{"compound": "orthorhombic Hf0.5Zr0.5O2(100) on amorphous SiO2", "system": "Zr atom (bonded to 6 O at 2.00 to 2.73 Å; 1.8 Å from the defect's centre; 1.3 Å into the orthorhombic Hf0.5Zr0.5O2 from the interface) at an O vacancy (charge 0; 0.4 Å into the orthorhombic Hf0.5Zr0.5O2 from the interface) in a stack", "method": "HSE06", "remark": "one small model of the interface; the alloy is an ordered stand-in", "q_IAO(Zr) in the ground state [e]": 1.22}
{"compound": "o-Hf₀.₅Zr₀.₅O₂(100)/a-Al₂O₃ heterostructure", "system": "Zr atom (bonded to 7 O at 2.06 to 2.34 Å; 4.1 Å into the orthorhombic Hf0.5Zr0.5O2 from the interface) in a stack", "method": "HSE06", "remark": "one small model of the interface; the alloy is an ordered stand-in", "q_IAO(Zr) in the ground state [e]": 1.62}
{"compound": "amorphous ZrO₂ film on amorphous Al₂O₃", "system": "Zr atom (bonded to 6 O at 2.02 to 2.38 Å; 2.4 Å from the defect's centre; 4.9 Å into the amorphous ZrO2 from the interface) at an O vacancy (charge 0; 3.1 Å into the amorphous ZrO2 from the interface) in a stack", "method": "HSE06", "remark": "one small model of the interface; includes a wider rearrangement of the stack", "q_IAO(Zr) in the ground state [e]": 1.60}